monoclinic Ti3Rh2Pd2 in C2/m | r²SCAN | colour CIELAB (L*) 78 | colour CIELAB (a*) -1 | colour CIELAB (b*) -2 | colour CIELAB (C*) 2
hexagonal HfTiGe in P-62m | r²SCAN | colour CIELAB (L*) 76 | colour CIELAB (a*) 2 | colour CIELAB (b*) 13 | colour CIELAB (C*) 13
tetragonal CuAuGa in P4_2/mmc | r²SCAN | colour CIELAB (L*) 87 | colour CIELAB (a*) -5 | colour CIELAB (b*) 1 | colour CIELAB (C*) 5
tetragonal Ca2Au4ZnGa3 in P-4m2 | r²SCAN | colour CIELAB (L*) 87 | colour CIELAB (a*) -1 | colour CIELAB (b*) 4 | colour CIELAB (C*) 4
monoclinic Sr3Mg2Ga4 in C2/m | r²SCAN | colour CIELAB (L*) 80 | colour CIELAB (a*) -3 | colour CIELAB (b*) 3 | colour CIELAB (C*) 4
monoclinic La2YNi4Ga2 in C2/m | r²SCAN | colour CIELAB (L*) 79 | colour CIELAB (a*) 0.00 | colour CIELAB (b*) 3 | colour CIELAB (C*) 3
orthorhombic Ag2In8Ga3 in Cmmm | r²SCAN | colour CIELAB (L*) 93 | colour CIELAB (a*) 0.00 | colour CIELAB (b*) 0.00 | colour CIELAB (C*) 0.00
MgZrGaAl in Pmmm | r²SCAN | colour CIELAB (L*) 78 | colour CIELAB (a*) -2 | colour CIELAB (b*) 0.00 | colour CIELAB (C*) 2
tetragonal SrLa2MgN in P4/mmm | r2SCAN+rVV10 | colour CIELAB (L*) 75 | colour CIELAB (a*) 1 | colour CIELAB (b*) 1 | colour CIELAB (C*) 1
monoclinic Pd4Te3Se2 in C2/m | r²SCAN | colour CIELAB (L*) 88 | colour CIELAB (a*) -1 | colour CIELAB (b*) 7 | colour CIELAB (C*) 7
monoclinic TaP4 in C2/c | r²SCAN | colour CIELAB (L*) 72 | colour CIELAB (a*) -2 | colour CIELAB (b*) 3 | colour CIELAB (C*) 4
SrYPt2As2 in P63/mmc | r²SCAN | colour CIELAB (L*) 71 | colour CIELAB (a*) -1 | colour CIELAB (b*) 15 | colour CIELAB (C*) 15
orthorhombic K3Ga2As2 in Immm | r2SCAN+rVV10 | colour CIELAB (L*) 60 | colour CIELAB (a*) 0.00 | colour CIELAB (b*) 1 | colour CIELAB (C*) 1
hexagonal LaPd6Ge4 in P-6m2 | r²SCAN | colour CIELAB (L*) 76 | colour CIELAB (a*) -1 | colour CIELAB (b*) 3 | colour CIELAB (C*) 3
tetragonal Sc2Mn3RhSi4 in P-4m2 | r²SCAN | colour CIELAB (L*) 76 | colour CIELAB (a*) 2 | colour CIELAB (b*) 1 | colour CIELAB (C*) 3
tetragonal Ca2AuIn7 in P-4m2 | r²SCAN | colour CIELAB (L*) 84 | colour CIELAB (a*) 1 | colour CIELAB (b*) -3 | colour CIELAB (C*) 3
cubic TaRuPtCu in F-43m | r²SCAN | colour CIELAB (L*) 76 | colour CIELAB (a*) 1 | colour CIELAB (b*) -6 | colour CIELAB (C*) 6
cubic Cu4InGe in F-43m | r²SCAN | colour CIELAB (L*) 86 | colour CIELAB (a*) 4 | colour CIELAB (b*) -1 | colour CIELAB (C*) 4
cubic La3BiO in Pm-3m | r2SCAN+rVV10 | colour CIELAB (L*) 67 | colour CIELAB (a*) 8 | colour CIELAB (b*) -1 | colour CIELAB (C*) 8
tetragonal Ca5Mg3 in I4/mcm | r²SCAN | colour CIELAB (L*) 93 | colour CIELAB (a*) -2 | colour CIELAB (b*) 6 | colour CIELAB (C*) 7
monoclinic Ag2Zn3Ga3 in C2/m | r²SCAN | colour CIELAB (L*) 90 | colour CIELAB (a*) -1 | colour CIELAB (b*) -3 | colour CIELAB (C*) 3
orthorhombic LaPd4Ge in Cmmm | r²SCAN | colour CIELAB (L*) 79 | colour CIELAB (a*) 2 | colour CIELAB (b*) 7 | colour CIELAB (C*) 7
BaCo2Ga3Al6 in P6/mmm | r²SCAN | colour CIELAB (L*) 79 | colour CIELAB (a*) 3 | colour CIELAB (b*) 1 | colour CIELAB (C*) 3
hexagonal Sc3RuGa3Ge2 in P-62m | r²SCAN | colour CIELAB (L*) 75 | colour CIELAB (a*) 2 | colour CIELAB (b*) -5 | colour CIELAB (C*) 5